At the r2SCAN level, ordered Zr0.5Ti0.5NbN2(11-20) surface (P3m1) (6.0 Å thin film) shows a calculated E_gap of 0.00 eV. According to HSE06, V4SbSe8(001) surface (F-43m) (10.2 Å thin film) (remark: doubtful: it includes the strain energy of another functional's geometry) has a specific surface energy of 0.08 J m⁻². At the r2SCAN level, Ir3CuAl4(110) surface (P4/mmm) (10.5 Å thin film) shows an average nearest-neighbor distance of 2.535 Å, a film thickness (nucleus to nucleus) of 8.729 Å and a minimum distance between any two atoms of 2.488 Å. At the r2SCAN+rVV10+SOC level, a neutral zinc-site vacancy (V_{Zn}) (site 1 of 2) in ZrPt5Zn4 (P4/mmm) (cell size N_atoms = 40) shows an electronic density of states near the Fermi level (within about 0.4 eV) of 0.359 states/eV per atom. According to r2SCAN, the (110) surface of Y2NiF8 (C2/m) (11.0 Å film) has an ionisation energy of 5.57 eV. According to HSE12, Pb substituting for In in ScIn2Hf4N7 (C2/m) (1 in 4) has an electronic density of states near the Fermi level (within about 0.4 eV) of 0.115 states/eV per atom. At the PBEsol level, Ni3Te2Se4(010) surface (C2/m) (3.7 Å thin film) shows a specific surface energy of 0.62 J m⁻². At the HSE06 level, V4AgS8 (I-4m2) (remark: doubtful: it includes the strain energy of another functional's geometry) shows an E_f of -0.78 eV/atom. At the PBEsol level, phosphorus at the nitrogen position (P_{N}) in Ba3ZnN2O (P4/mmm) (substitution level 1/8) shows a calculated largest spacing between adjacent energy levels near the Fermi level of 0.632 eV and a calculated gap between the highest occupied and lowest unoccupied levels of 0.632 eV. According to SOGGA, Ti2TaNi(110) surface (P4/mmm) (8.4 Å thin film) has a specific surface energy of 2.37 J m⁻². According to r2SCAN, lithium at the silver position (Li_{Ag}) (4-fold site) in Sr2Ag3ZnAl4 (C222) (substitution level 1/9) has an a of 6.345 Å, a unit-cell edge length b of 6.309 Å, a lattice constant c of 10.87 Å, an average bond length at the dopant site (4 nearest neighbors) of 2.692 Å and a change in average atomic volume of 0.255 %. According to HSE12s, Nb3Pd(010) surface (Cmmm) (6.6 Å thin film) has an electronic density of states near the Fermi level (within about 0.2 eV) of 0.779 states/eV per atom. According to LAK, platinum at the vanadium position (Pt_{V}) in zircon-type YVO4 (with 25% platinum) has a net spin magnetization integrated over the cell of 1 Bohr magnetons and a largest local magnetic moment (spin contribution) of 0.465 Bohr magnetons. According to PBEsol, iron at the copper position (Fe_{Cu}) in CuAl2O4 spinel (substitution level 1/4) has an a of 8.093 Å, an average bond length at the dopant site (4 nearest neighbors) of 1.900 Å and a change in average atomic volume of 0.527 %. According to r2SCAN, Ga4Fe4N (I4/mmm) (remark: doubtful: it includes the strain energy of another functional's geometry) has an enthalpy of mixing ΔH_mix from the I4/mmm end members Fe8N and Ga8N of 231.2 meV/atom. According to r2SCAN, Ta2Ru (Fmmm) has a calculated E_gap of 0.00 eV. At the r2SCAN level, titanium at the zinc position (Ti_{Zn}) (site 1 of 3) in tetragonal Zn3P2 (substitution level 1/24) shows an a of 8.050 Å, a lattice constant c of 11.29 Å, an average bond length at the dopant site (3 nearest neighbors) of 2.434 Å and a change in average atomic volume of 0.040 %. According to PBEsol, Ti2CrCN2 (Immm) has a wavenumber of the lowest-lying optical phonon at the Brillouin zone centre (negative if imaginary) of 176.9 cm⁻¹. According to HSE06, platinum at the cobalt position (Pt_{Co}) in CoPS (Pca2_1) (substitution level 1/8) has a calculated largest spacing between adjacent energy levels near the Fermi level of 1.988 eV and a calculated gap between the highest occupied and lowest unoccupied levels of 0.000 eV. When undoped CoPS (pyrite-type derivative, tetragonal) is measured, the band gap is 0.4 eV (298 K). According to HSE06, BaPtNiAl5(100) surface (Imm2) (10.3 Å thin film) has an electronic density of states near the Fermi level (within about 0.2 eV) of 0.432 states/eV per atom. According to HSE06, carbon at the nitrogen position (C_{N}) (site 1 of 4) in ZrTi6N7 (I4/mmm) (with 7.14% carbon) has an electronic density of states near the Fermi level (within about 0.4 eV) of 0.317 states/eV per atom. At the HISS level, chromium at the tin position (Cr_{Sn}) in L12 Ni3Sn (Pm-3m) (substitution level 1/8) (remark: doubtful) shows a spin polarization P close to the Fermi level of 14.68 % and a net spin magnetization integrated over the cell of 3.091 Bohr magnetons. At the r2SCAN level, a (10-10) slab of Zr3CoNi2Al3 (about 12 Å thick, orientation given in the ordered crystal's axes, with platinum in place of the outermost nickel) shows an electronic density of states near the Fermi level (within about 0.2 eV) of 0.713 states/eV per atom. According to HSE06, RhPtGe(110) surface (F-43m) (10.1 Å thin film) (remark: doubtful: it includes the strain energy of another functional's geometry) has a specific surface energy of 1.67 J m⁻². At the r2SCAN level, ZrTiB (Cm) shows an electronic density of states near the Fermi level (within about 0.4 eV) of 0.755 states/eV per atom, a G_Hill of 79.28 GPa, an E_VRH of 199.3 GPa, an enthalpy of mixing ΔH_mix from the C2/m end members Zr2B and Ti2B of 56.48 meV/atom, a νH of 0.257 and an aggregate compressional wave velocity VP of 6.637 km/s. At the HSE06 level, Cu2P (Fm-3m) shows an electronic density of states near the Fermi level (within about 0.2 eV) of 0.319 states/eV per atom and an average electron speed at the Fermi level of 9.465 10⁵ m/s. At the HSE06 level, GdSbO4 (P2/c) shows a calculated E_gap of 4.27 eV. At the r2SCAN level, silver at the platinum position (Ag_{Pt}) (site 2 of 3) in PtS (P4_2/m) (substitution level 1/16) shows an a of 6.504 Å, a lattice constant c of 6.600 Å, an average bond length at the dopant site (4 nearest neighbors) of 2.487 Å and a change in average atomic volume of 1.420 %. According to PBEsol, Ag8As (I4/mmm) has a c33 of 129.9 GPa, a c44 of 47.55 GPa, a νH of 0.390, an aggregate compressional wave velocity VP of 3.845 km/s, a transverse acoustic velocity vT in polycrystalline form of 1.635 km/s and a Debye temperature from elastic constants of 214.7 K. At the HISS level, PtCu6Zn (P4/mmm) shows an electronic density of states near the Fermi level (within about 0.4 eV) of 0.211 states/eV per atom. At the r2SCAN level, CuIn2AsTe2 (I-4m2) shows an a of 4.383 Å, a lattice constant c of 18.57 Å, a ρ of 5.803 g/cc, an average nearest-neighbor distance of 2.620 Å and a minimum distance between any two atoms of 2.584 Å. At the r2SCAN level, the (111) surface of Fr2PdBr6 (Fm-3m) (6.2 Å film) shows an ionisation energy of 6.35 eV.